First-principles data

With Boltzmann equation in r2SCAN+U, we obtain for rhombohedral Cr₃FeMn₂O₈ in R3̄m (temperature: 300) (remark: without scattering by spins) an average lattice thermal conductivity at 300 K from the Boltzmann transport equation with r2SCAN+U of 26.16 W/(m K), a κ_lat along the lowest-conductivity axis (T = 300 K, BTE, r²SCAN+U) of 26.15 W/(m K) and a lattice thermal conductivity anisotropy κ_max/κ_min at 300 K (r2SCAN+U, BTE) of 1.00. With r²SCAN, we obtain for the (010) surface of triclinic V₅Ti in P1̄ a surface energy per unit area of 2.47 J/m^2.